At the OFR2 level, Ti8C3N4 (C2/m) shows a density of states within about 0.4 eV of the Fermi energy of 0.342 states/eV per atom.
At the LDA level, a neutral Ag vacancy (site 4 of 5) in Ag12InSn3 (P4/mmm) (32-atom cell) shows a density of states within about 0.4 eV of the Fermi energy of 0.337 states/eV per atom.
According to LDA, Ge3Si2C (P3m1) has a density of states within about 0.4 eV of the Fermi energy of 0.126 states/eV per atom.
According to r²SCAN, P substituting for O in CaNi3O4 (Pm-3n) (1 in 16) has a density of states within about 0.4 eV of the Fermi energy of 0.292 states/eV per atom, a spin polarisation near the Fermi level of -3.56 %, a cell spin magnetic moment of 1.522 Bohr magnetons and a largest local spin magnetic moment μ_spin of 0.262 Bohr magnetons.
According to SG4, La2Pd4GeAs3 (C222) has a density of states within about 0.4 eV of the Fermi energy of 0.436 states/eV per atom.
At the HSE06 level, Ta4Ga2N (Pbam) shows a density of states within about 0.4 eV of the Fermi energy of 0.289 states/eV per atom.
According to HSE06, a neutral Ni vacancy (site 2 of 3) in Ca2Ni3P4 (P-4m2) (36-atom cell) has a density of states within about 0.4 eV of the Fermi energy of 0.351 states/eV per atom.
At the r²SCAN level, a neutral vacant Ta site (Va_Ta) (next to 12 Al) in Ta2CuAl5 (P4/mmm) (32-atom host supercell) shows a density of states within about 0.4 eV of the Fermi energy of 0.407 states/eV per atom.
According to HSE06, Mo15Si2Sb10 (C2/m) (pair in the far arrangement) has a density of states within about 0.4 eV of the Fermi energy of 0.380 states/eV per atom.
At the HISS level, Sr3Pd4Sb4 (Immm) shows a density of states within about 0.4 eV of the Fermi energy of 0.370 states/eV per atom.
At the r2SCAN+SOC level, Pb incorporated on the Hf sublattice (Pb_Hf) (site 2 of 2) in Hf3Ta2NbC6 (P-3m1) (1 out of 9) shows a density of states within about 0.4 eV of the Fermi energy of 0.278 states/eV per atom.
At the TM level, In3Au2Sb2P3 (Cm) shows a density of states within about 0.4 eV of the Fermi energy of 0.474 states/eV per atom.
At the LDA level, a neutral vacant Al site (Va_Al) (site 1 of 2) in Co2NiCuAl4 (Amm2) (32-atom host supercell) shows a density of states within about 0.4 eV of the Fermi energy of 0.554 states/eV per atom.
At the HSE06 level, Zn substituting for In (9-fold site) in Ni2AgIn (P-6m2) (1 in 9) shows a density of states within about 0.4 eV of the Fermi energy of 0.466 states/eV per atom.
According to HSEsol, a neutral Hf-on-Ta antisite (Hf_Ta) (site 1 of 3) in HfTa3V4C8 (Pm) (32-atom host supercell) has a density of states within about 0.4 eV of the Fermi energy of 0.309 states/eV per atom.
At the r2SCAN+rVV10 level, ScNiSn (P-62m) shows a density of states within about 0.4 eV of the Fermi energy of 0.366 states/eV per atom.
At the SG4 level, Ba4Pb2Bi5 (P2/m) shows a density of states within about 0.4 eV of the Fermi energy of 0.517 states/eV per atom.
According to HSE06, Ta substituting for Nb in NbW6Mo (P4/mmm) (1 in 4) has a density of states within about 0.4 eV of the Fermi energy of 0.313 states/eV per atom.
At the r²SCAN level, FeCo3Ni8 (P-31m) shows a density of states within about 0.4 eV of the Fermi energy of 0.928 states/eV per atom, a spin polarisation near the Fermi level of -69.38 %, a modulus of rigidity (Hill average) of 95.92 GPa, an isotropic Young's modulus in the Voigt–Reuss–Hill (VRH) scheme of 251.1 GPa, a single-crystal elastic constant C11 of 365.8 GPa and a single-crystal elastic constant C12 of 177.6 GPa.
According to r2SCAN+rVV10, Fe3IrSi4 (R3) has a density of states within about 0.4 eV of the Fermi energy of 0.492 states/eV per atom, a spin polarisation near the Fermi level of -57.79 % and a largest local spin magnetic moment μ_spin of 1.237 Bohr magnetons.
According to PBEsol, Mg15PbGe8 (I-4m2) has a density of states within about 0.4 eV of the Fermi energy of 0.281 states/eV per atom.
According to HSE06, HfZrN2 (P-6m2) has a density of states within about 0.4 eV of the Fermi energy of 0.210 states/eV per atom.
At the r²SCAN level, In incorporated on the Ge sublattice (In_Ge) (site 1 of 3) in Ge3Si3C4 (Imm2) (1 out of 15) shows a density of states within about 0.4 eV of the Fermi energy of 0.110 states/eV per atom.
At the HSE06 level, a neutral vacant Co site (Va_Co) in Ta4IrCo (P4/mcc) (24-atom host supercell) shows a density of states within about 0.4 eV of the Fermi energy of 0.704 states/eV per atom.